Computed values

* CoNi2Cu [P2/m, no. 10]: MACE-MPA-0 (machine-learned potential) lowest optical phonon at the zone centre (negative if imaginary) 109.3 cm⁻¹
* AgCuCl2 [P3m1, no. 156], (0001) in-plane biaxial strain of +1.2%: PBE lowest optical phonon at the zone centre (negative if imaginary) 22.43 cm⁻¹
* FeCoPt2 [Fm-3m]: EAM (force field) (remark: not the ground state) lowest optical phonon at the zone centre (negative if imaginary) 129.3 cm⁻¹
* Mg3CdO4 [P2/m, no. 10]: SevenNet-0 (machine-learned potential) lowest optical phonon at the zone centre (negative if imaginary) 104.2 cm⁻¹
* HfZrSe4, 2D slab, biaxially strained in plane by +1%: PBE lowest optical phonon at the zone centre (negative if imaginary) 49.56 cm⁻¹
* C15 HfNi2: vdW-DF-cx lowest optical phonon at the zone centre (negative if imaginary) 72.61 cm⁻¹
* AuAgZn6 [R-3m]: PET-OMAD-S (machine-learned potential) lowest optical phonon at the zone centre (negative if imaginary) 10.04 cm⁻¹
* BaSrTiSnO6 [F-43m, no. 216]: MACE-MPA-0 (machine-learned potential) lowest optical phonon at the zone centre (negative if imaginary) -65.71 cm⁻¹
* B2 CoAl [Pm-3m, no. 221], (001) in-plane biaxial strain of +1%: CHGNet 0.3.0 (machine-learned potential) lowest optical phonon at the zone centre (negative if imaginary) 207.7 cm⁻¹
* TaSbO5 [Pm, no. 6], +3.6% strain along [010], no Poisson relaxation: PBE lowest optical phonon at the zone centre (negative if imaginary) -214.6 cm⁻¹
* Al2SeS, sheet, +2% biaxial strain in its plane: PBE lowest optical phonon at the zone centre (negative if imaginary) 74.01 cm⁻¹
* Cs2InGaSe4 [I-42m, no. 121]: MACE-MPA-0 (machine-learned potential) lowest optical phonon at the zone centre (negative if imaginary) 27.98 cm⁻¹
* In3GaAl2Sb6 [P-4m2, no. 115], (001) plane strained biaxially by +2%, remaining dimensions unchanged: MACE-MPA-0 (machine-learned potential) lowest optical phonon at the zone centre (negative if imaginary) 34.74 cm⁻¹
* L12 Cu3Ag, (001) in-plane biaxial strain of +2%: EAM (force field) lowest optical phonon at the zone centre (negative if imaginary) 116.1 cm⁻¹
* SrCaTi2O6 [I-42m, no. 121]: LDA lowest optical phonon at the zone centre (negative if imaginary) -77.36 cm⁻¹, mean electronic relative permittivity 6.377, long-wavelength refractive index (mean over directions) 2.525, birefringence (extraordinary less ordinary index) 0.012
* CuGa2Al3O8 [P1, no. 1]: MACE-MPA-0 (machine-learned potential) (remark: doubtful) lowest optical phonon at the zone centre (negative if imaginary) 53.11 cm⁻¹
* 1T-PtSe2 [P-3m1, no. 164], (0001) in-plane biaxial strain of +3%: LDA lowest optical phonon at the zone centre (negative if imaginary) 160.4 cm⁻¹
* MoSi2-type Au2Al, at 16 GPa: PBEsol lowest optical phonon at the zone centre (negative if imaginary) 116.1 cm⁻¹
* hcp Cd [P63/mmc]: PBEsol lowest optical phonon at the zone centre (negative if imaginary) 36.45 cm⁻¹
* Cd3Zn5 [Pmm2, no. 25]: PET-MAD-S 1.6 (machine-learned potential) (remark: doubtful: it relaxed to a cell whose proportions differ from the given one's by over 8%) lowest optical phonon at the zone centre (negative if imaginary) 43.61 cm⁻¹
* Zr3NbN4 [Cmmm, no. 65], +3.38% shear deformation between [001] and [010]: PET-MAD-S 1.6 (machine-learned potential) lowest optical phonon at the zone centre (negative if imaginary) -68.22 cm⁻¹
* AlTaO4 [Cmmm]: PBEsol lowest optical phonon at the zone centre (negative if imaginary) 108.0 cm⁻¹, mean electronic relative permittivity 4.700, long-wavelength refractive index (mean over directions) 2.168
* SnZnSe2 [P3m1, no. 156]: PET-OMat-S (machine-learned potential) lowest optical phonon at the zone centre (negative if imaginary) 21.92 cm⁻¹
* CdZnW2O8 [P2, no. 3]: PBEsol lowest optical phonon at the zone centre (negative if imaginary) 72.43 cm⁻¹